formula & symmetry & system & theory & remark & average volume per atom [Å³ per atom] \\
\hline
VWMo2Si8 & Pmmm & - & HSEsol & - & 12.9 \\
Al$_{5}$N$_{4}$As & Imm2, no. 44 & - & HSE & - & 12.1 \\
Ba$_{2}$La$_{2}$O$_{2}$Se$_{3}$ & C2/m, no. 12 & - & HSE & - & 28.0 \\
Mg$_{3}$CdTe$_{4}$ & P$\bar{4}$3m, no. 215 & under uniaxial strain of -0.5% in the [111] direction & WC & - & 34.0 \\
CsK4F5 & C2/m & - & PET-MAD-S 1.6+D3(BJ) (machine-learned potential) & - & 20.0 \\
Ga3AlSb4 & Pmm2 & - & BEEF-vdW & - & 30.6 \\
MgCdTe$_{2}$ & R3m, no. 160 & under uniaxial strain of -3% in the [0001] direction & BEEF-vdW & - & 35.5 \\
Zn2CdHgS3Se & Amm2 & +2.25% biaxial strain in the (100) plane & r²SCAN & - & 23.8 \\
MgZrN$_{2}$ & I4$_{1}$/amd, no. 141 & - & HSE & - & 11.3 \\
wolframite-type nickel molybdate & P2/c, no. 13 & - & r²SCAN & not the ground state & 10.5 \\
GaBP$_{2}$ & P3m1, no. 156 & ε$_{biax}$ = -1.5% in the (0001) plane & GGA-PBEsol & - & 15.2 \\
RbKCaH4 & I4mm & - & PBEsol+D3(BJ) & - & 18.8 \\